Task: estimate the r2SCAN meta-GGA result for Sn-substituted InAs (F-43m, 3.7% Sn occupancy on the In site, 6.6×10²⁰ cm⁻³) (periodic doping, neutral charge state, lattice vectors held at pristine r2SCAN+rVV10 values, SOC off) (remark: the same calculation in HSE06 missed its lab check).
Answer: Moss–Burstein shift from rigid-band filling of the pure host to the same electron concentration 1.449 eV, optical effective mass for the same electron doping modeled by a rigid Fermi-level shift in the undoped host 0.239 m_0 and unscreened plasma energy of the undoped host in the rigid-band approximation at the same electron concentration 1.95 eV

Task: estimate the LAK on r2SCAN geometries result for GaN:S (P6₃mc) with [S] = 6.1×10²⁰ cm⁻³ (1.39% of N sites) (neutral dopants arranged periodically, fixed undoped r2SCAN cell, without spin-orbit interaction) (remark: the same calculation in HSE06 missed its lab check).
Answer: Moss–Burstein shift from rigid-band filling of the pure host to the same electron concentration 1.049 eV, optical effective mass for the same electron doping modeled by a rigid Fermi-level shift in the undoped host 0.373 m_0 and unscreened plasma energy of the undoped host in the rigid-band approximation at the same electron concentration 1.50 eV

Q: What does r2SCAN meta-GGA give for GaAs (F-43m) with Cd on 1.56% of the Ga sites (3.4×10²⁰ cm⁻³) (periodic array of neutral dopants, at the undoped r2SCAN lattice, no spin-orbit coupling) (remark: the same calculation in HSE06 missed its lab check)?
A: The Burstein–Moss shift of the undoped host at the same hole concentration in the rigid-band approximation is 0.284 eV, the rigid-band optical mass of the undoped host at the same hole density is 0.396 m_0 and the ħω_p (unscreened, undoped host in the RBA, equal hole density) is 1.09 eV.

Q: What does TASK on r2SCAN geometries give for heavily doped Ge (Fd-3m) with As substituting for 1.85% of the host atoms (8.1×10²⁰ cm⁻³) (neutral dopants in a periodic supercell, undoped r2SCAN lattice parameters, without SOC, CBM taken at L) (remark: the same calculation in HSE06 missed its lab check)?
A: The Moss–Burstein shift from rigid-band filling of the pure host to the same electron concentration is 0.584 eV, the optical effective mass for the same electron doping modeled by a rigid Fermi-level shift in the undoped host is 0.171 m_0 and the unscreened plasma energy of the undoped host in the rigid-band approximation at the same electron concentration is 2.56 eV.

Task: estimate the HSE06 on r2SCAN geometries result for heavily doped Ge (Fd-3m) with Al substituting for 1.56% of the host atoms (6.8×10²⁰ cm⁻³) (neutral dopants in a periodic supercell, undoped r2SCAN lattice parameters, without SOC, CBM taken at L) (remark: this method missed its lab check).
Answer: blue shift of the absorption edge 0.561 eV, optical (conductivity) effective mass of holes 0.291 m_0 and ħω_p 1.80 eV

Task: estimate the r2SCAN meta-GGA result for GaN (P63mc) with Zn on 2.08% of the Ga sites (9.2×10²⁰ cm⁻³) (periodic array of neutral dopants, at the undoped r2SCAN lattice, no spin-orbit coupling) (remark: the same calculation in HSE06 missed its lab check).
Answer: Burstein–Moss shift of the undoped host at the same hole concentration in the rigid-band approximation 0.229 eV, rigid-band optical mass of the undoped host at the same hole density 1.46 m_0 and ħω_p (unscreened, undoped host in the RBA, equal hole density) 0.931 eV

Q: What does TASK on r2SCAN geometries give for F-43m InAs with [Te_As] = 1.1×10²¹ cm⁻³ (6.25% of As sites) (periodic doping, neutral charge state, lattice vectors held at pristine r2SCAN+rVV10 values, SOC off) (remark: the same calculation in HSE06 missed its lab check; the sampled k-points may miss some valleys)?
A: The increase in the absorption threshold energy on adding the same number of electrons to the undoped host in jellium is 1.499 eV, the optical effective mass for the same electron doping modelled by a uniform neutralising background instead of dopants is 0.272 m_0 and the bare plasma frequency ω_p of the dopant-free host with equally many electrons in jellium is 2.38 eV.

Q: What does HSE06 on r2SCAN geometries give for Ge (Fd-3m) with In on 1.56% of the Ge sites (6.8×10²⁰ cm⁻³) (periodic array of neutral dopants, at the undoped r2SCAN lattice, no spin-orbit coupling, conduction band edge taken at L) (remark: this method missed its lab check)?
A: The absorption-edge blueshift for the pristine host with as many holes and a uniform compensating background is 0.588 eV, the optical effective mass of the undoped host with the same number of holes in a jellium background is 0.289 m_0 and the unscreened intraband plasma energy ħω_p of the undoped host cell charged with an equal number of holes in jellium is 1.80 eV.